First-principles data

r2SCAN gives polar orthorhombic (Pca21) Hf0.5Zr0.5O2 with Sc on 3.12% of the cation sites and H on 1.56% of the anion sites (stress-free, one quasi-random Zr16Hf15ScO63H cell, uniform polarization reversal through the tetragonal structure) (remark: the same calculation in r2SCAN+rVV10 missed its lab check; real films switch at far lower fields) an intrinsic coercive field from the path's steepest slope (forward) of 13.5 MV/cm and an intrinsic coercive field from the path's steepest slope (backward) of 13.0 MV/cm. r2SCAN+rVV10 predicts that ZrO₂ (polar orthorhombic, No. 29) doped with Zn and Mo on 3.12% and 3.12% of the cation sites respectively (unstressed, one Zr₃₀ZnMoO₆₄ SQS, uniform polarization inversion, SA-type oxygen displacement across the cation planes, Pbcm structure on the path) (remark: this method missed its lab check; real films switch at far lower fields) has an intrinsic coercive field from the path's steepest slope (forward) of 13.3 MV/cm and an intrinsic coercive field from the path's steepest slope (backward) of 13.1 MV/cm. LDA gives the polar Pca2₁ phase of ZrO₂ with 6.25 cat.% Lu and compensating vacancies on 1.56% of O sites ((001)-oriented film at -2% epitaxial strain, biaxial, one Zr₃₀Lu₂O₆₃ special quasirandom structure, uniform switching in which polar layers become spacers and vice versa) (remark: the same calculation in r2SCAN+rVV10 missed its lab check; real films switch at far lower fields) an intrinsic coercive field from the path's steepest slope (forward) of 11.2 MV/cm and an intrinsic coercive field from the path's steepest slope (backward) of 9.2 MV/cm. PBEsol gives wurtzite-structure ZnO with 8.33% of its cation sites occupied by Ca (Zn₄₄Ca₄O₄₈ SQS (one configuration), (0001) film strained biaxially by 0%, homogeneous +P to -P or reverse switching through the layered hexagonal structure) (remark: the same calculation in r2SCAN+rVV10 missed its lab check; real films switch at far lower fields) an intrinsic coercive field from the path's steepest slope (forward) of 25.9 MV/cm and an intrinsic coercive field from the path's steepest slope (backward) of 25.8 MV/cm. LDA predicts that HfO₂ (polar orthorhombic, No. 29) doped with Y and V on 6.25% and 6.25% of the cation sites respectively (unstressed, one Hf₂₈Y₂V₂O₆₄ SQS, uniform polarization inversion, SA-type oxygen displacement across the cation planes, Pbcm structure on the path) (remark: the same calculation in r2SCAN+rVV10 missed its lab check; real films switch at far lower fields) has an intrinsic coercive field from the path's steepest slope (forward) of 15.7 MV/cm and an intrinsic coercive field from the path's steepest slope (backward) of 14.5 MV/cm. r2SCAN+rVV10 gives magnesium- and tantalum-codoped wurtzite GaN, with 8.33% and 4.17% of cation sites occupied, respectively (zero pressure, single Ga₄₂Mg₄Ta₂N₄₈ SQS realization, uniform (no nucleation or domain walls) switching through the layered hexagonal structure) (remark: this method missed its lab check; real films switch at far lower fields) an intrinsic coercive field from the path's steepest slope (forward) of 34.2 MV/cm and an intrinsic coercive field from the path's steepest slope (backward) of 35.2 MV/cm. r2SCAN+rVV10 gives the polar Pca2₁ phase of Hf₀.₅Zr₀.₅O₂ with 3.12 cat.% Ba and compensating vacancies on 1.56% of O sites (film orientation (001), biaxial strain 0%, one Zr₁₆Hf₁₅BaO₆₃ SQS, switching path: uniform, via Pbcm, oxygen through the cation planes) (remark: this method missed its lab check; real films switch at far lower fields) an intrinsic coercive field from the path's steepest slope (forward) of 16.6 MV/cm and an intrinsic coercive field from the path's steepest slope (backward) of 16.3 MV/cm. PBEsol gives beryllium- and silicon-codoped wurtzite GaN, with 16.7% and 16.7% of cation sites occupied, respectively (zero pressure, single Ga₃₂Be₈Si₈N₄₈ SQS realization, uniform (no nucleation or domain walls) switching through the layered hexagonal structure) (remark: the same calculation in r2SCAN+rVV10 missed its lab check; real films switch at far lower fields) an intrinsic coercive field from the path's steepest slope (forward) of 38.5 MV/cm and an intrinsic coercive field from the path's steepest slope (backward) of 39.5 MV/cm. r2SCAN predicts that ZrO₂ (polar orthorhombic, No. 29) doped with Y and V on 9.38% and 9.38% of the cation sites respectively (0 GPa, one Zr₂₆Y₃V₃O₆₄ quasirandom supercell, spatially uniform +P to −P switching, tetragonal pathway) (remark: the same calculation in r2SCAN+rVV10 missed its lab check; the polar phase is strongly distorted; real films switch at far lower fields) has an intrinsic coercive field from the path's steepest slope (forward) of 13.1 MV/cm and an intrinsic coercive field from the path's steepest slope (backward) of 12.8 MV/cm. LDA predicts that calcium- and hafnium-codoped wurtzite AlN, with 16.7% and 16.7% of cation sites occupied, respectively (Al₃₂Ca₈Hf₈N₄₈ SQS (one configuration), (0001) film strained biaxially by +1%, homogeneous +P to -P or reverse switching through the layered hexagonal structure) (remark: the same calculation in r2SCAN+rVV10 missed its lab check; real films switch at far lower fields) has an intrinsic coercive field from the path's steepest slope (forward) of 21.3 MV/cm and an intrinsic coercive field from the path's steepest slope (backward) of 21.4 MV/cm. LDA gives the polar Pca2₁ phase of HfO₂ with 12.5 cat.% Tm and compensating vacancies on 3.12% of O sites (0 GPa, one Hf₂₈Tm₄O₆₂ quasirandom supercell, spatially uniform +P to −P switching, tetragonal pathway) (remark: the same calculation in r2SCAN+rVV10 missed its lab check; real films switch at far lower fields) an intrinsic coercive field from the path's steepest slope (forward) of 7.9 MV/cm and an intrinsic coercive field from the path's steepest slope (backward) of 5.9 MV/cm. r2SCAN+rVV10 gives wurtzite-structure ZnS with 4.17% of its cation sites occupied by Cd (zero pressure, single Zn₄₆Cd₂S₄₈ SQS realization, uniform (no nucleation or domain walls) switching through the layered hexagonal structure) (remark: this method missed its lab check; real films switch at far lower fields) an intrinsic coercive field from the path's steepest slope (forward) of 33.8 MV/cm and an intrinsic coercive field from the path's steepest slope (backward) of 33.3 MV/cm. r2SCAN gives Hf₀.₅Zr₀.₅O₂ (polar orthorhombic, No. 29) doped with Al and Ta on 6.25% and 6.25% of the cation sites respectively (film orientation (001), biaxial strain 0%, one Hf₁₄Zr₁₄Al₂Ta₂O₆₄ SQS, switching path: uniform, via Pbcm, oxygen through the cation planes) (remark: the same calculation in r2SCAN+rVV10 missed its lab check; real films switch at far lower fields) an intrinsic coercive field from the path's steepest slope (forward) of 16.6 MV/cm and an intrinsic coercive field from the path's steepest slope (backward) of 17.7 MV/cm. r2SCAN predicts that polar Pca2₁ ZrO₂ with anion-site N at 3.12% and charge-compensating O vacancies at 1.56% of the O sites ((111) film at -2% biaxial strain (Zr₃₂O₆₁N₂ cell), uniform switching through the Pbcm phase, oxygen moving across the cation layers) (remark: the same calculation in r2SCAN+rVV10 missed its lab check; real films switch at far lower fields) has an intrinsic coercive field from the path's steepest slope (forward) of 15.3 MV/cm and an intrinsic coercive field from the path's steepest slope (backward) of 15.0 MV/cm. r2SCAN gives the polar Pca2₁ phase of Hf₀.₅Zr₀.₅O₂ with 6.25 cat.% Ag and compensating vacancies on 4.69% of O sites (unstressed, one Hf₁₅Zr₁₅Ag₂O₆₁ SQS, uniform polarization inversion, SA-type oxygen displacement across the cation planes, Pbcm structure on the path) (remark: the same calculation in r2SCAN+rVV10 missed its lab check; real films switch at far lower fields) an intrinsic coercive field from the path's steepest slope (forward) of 22.3 MV/cm and an intrinsic coercive field from the path's steepest slope (backward) of 17.3 MV/cm. r2SCAN+rVV10 predicts that wurtzite-structure AlN with 8.33% of its cation sites occupied by Y (Al₄₄Y₄N₄₈ SQS (one configuration), (0001) film strained biaxially by +2%, homogeneous +P to -P or reverse switching through the layered hexagonal structure) (remark: this method missed its lab check; real films switch at far lower fields) has an intrinsic coercive field from the path's steepest slope (forward) of 27.2 MV/cm and an intrinsic coercive field from the path's steepest slope (backward) of 27.1 MV/cm. LDA gives wurtzite AlN with Zr on 6.25% of the cation sites and compensating vacancies on 2.08% of the cation sites ((0001) film at +2% biaxial strain, one quasi-random Al44Zr3N48 cell, uniform polarization reversal through the layered hexagonal structure) (remark: the same calculation in r2SCAN+rVV10 missed its lab check; real films switch at far lower fields) an intrinsic coercive field from the path's steepest slope (forward) of 19.1 MV/cm and an intrinsic coercive field from the path's steepest slope (backward) of 19.1 MV/cm. r2SCAN gives wurtzite-structure AlN with 33.3% of its cation sites occupied by Y (Al₃₂Y₁₆N₄₈ SQS (one configuration), (0001) film strained biaxially by +2%, homogeneous +P to -P or reverse switching through the layered hexagonal structure) (remark: the same calculation in r2SCAN+rVV10 missed its lab check; real films switch at far lower fields) an intrinsic coercive field from the path's steepest slope (forward) of 23.5 MV/cm and an intrinsic coercive field from the path's steepest slope (backward) of 23.9 MV/cm. r2SCAN gives lithium- and phosphorus-codoped wurtzite GaN, with 4.17% and 4.17% of cation sites occupied, respectively (zero pressure, single Ga₄₄Li₂P₂N₄₈ SQS realization, uniform (no nucleation or domain walls) switching through the layered hexagonal structure) (remark: the same calculation in r2SCAN+rVV10 missed its lab check; real films switch at far lower fields) an intrinsic coercive field from the path's steepest slope (forward) of 36.8 MV/cm and an intrinsic coercive field from the path's steepest slope (backward) of 37.8 MV/cm. r2SCAN+rVV10 gives orthorhombic HfO₂ (Pca21, No. 29) with 6.25% of its cations replaced by Sr, one (001) cation plane being filled before the adjacent one is started, and 3.12% of its O sites left vacant to balance the charge (homogeneous switching, Pca2_1 → Pbcm → Pca2_1 with O crossing the cation planes, stress-free Hf₃₀Sr₂O₆₂ cell) (remark: this method missed its lab check; real films switch at far lower fields) an intrinsic coercive field from the path's steepest slope (forward) of 19.2 MV/cm and an intrinsic coercive field from the path's steepest slope (backward) of 19.2 MV/cm. PBEsol gives AlN (wurtzite, overall cation-site occupancy: Mg 25%, Zr 25%, adjacent basal planes filled with dopants in turn) (Al₂₄Mg₁₂Zr₁₂N₄₈ cell at zero stress, uniform ferroelectric switching through the h-BN-like structure) (remark: the same calculation in r2SCAN+rVV10 missed its lab check; real films switch at far lower fields) an intrinsic coercive field from the path's steepest slope (forward) of 8.8 MV/cm and an intrinsic coercive field from the path's steepest slope (backward) of 8.8 MV/cm. PBEsol gives the polar Pca2₁ phase of Hf₀.₅Zr₀.₅O₂ with 6.25 cat.% Tb and compensating vacancies on 1.56% of O sites (unstressed, one Hf₁₅Zr₁₅Tb₂O₆₃ SQS, uniform polarization inversion, SA-type oxygen displacement across the cation planes, Pbcm structure on the path) (remark: the same calculation in r2SCAN+rVV10 missed its lab check; real films switch at far lower fields) an intrinsic coercive field from the path's steepest slope (forward) of 17.5 MV/cm and an intrinsic coercive field from the path's steepest slope (backward) of 16.5 MV/cm. r2SCAN+rVV10 predicts that La/H co-substituted polar orthorhombic ZrO₂, La at 3.12% of the cation sublattice and H at 1.56% of the anion sublattice (zero external stress, one special quasi-random Zr₃₁LaO₆₃H cell, domain-wall-free switching with interchange of the spacer and polar layers) (remark: this method missed its lab check; real films switch at far lower fields) has an intrinsic coercive field from the path's steepest slope (forward) of 9.9 MV/cm and an intrinsic coercive field from the path's steepest slope (backward) of 9.1 MV/cm. r2SCAN+rVV10 predicts that polar orthorhombic (Pca21) Hf0.5Zr0.5O2 with Sn on 6.25% of the cation sites ((111) film at +2% biaxial strain, one quasi-random Hf15Zr15Sn2O64 cell, uniform polarization reversal with oxygen crossing the cation planes, through Pbcm) (remark: this method missed its lab check; real films switch at far lower fields) has an intrinsic coercive field from the path's steepest slope (forward) of 15.4 MV/cm and an intrinsic coercive field from the path's steepest slope (backward) of 16.1 MV/cm.